Boltzmann equation in the hybrid HSE06, with O's mass set to 48 run on rhombohedral LaGdO2 (space group R-3m), temperature: 300, mass of: O, mass: 48.0 (remark: without scattering by electrons or spins, k-mesh untested; metallic, and in good metals electrons carry most of the heat; the lattice part leaves out scattering by electrons, so may be too high) finished: mean lattice thermal conductivity at 300 K by the Boltzmann equation in HSE06, with one element's mass changed = 12.06 W/(m K), lattice thermal conductivity in its best direction at 300 K by the Boltzmann equation in HSE06, with one element's mass changed = 13.80 W/(m K), lattice thermal conductivity in its worst direction at 300 K by the Boltzmann equation in HSE06, with one element's mass changed = 8.58 W/(m K), ratio of the best direction's lattice thermal conductivity to the worst's at 300 K by the Boltzmann equation in HSE06, with one element's mass changed = 1.61, mean lattice thermal conductivity with one isotope of each element at 300 K by the Boltzmann equation in HSE06, with one element's mass changed = 12.19 W/(m K), lattice thermal conductivity along a at 300 K by the Boltzmann equation in HSE06, with one element's mass changed = 13.80 W/(m K)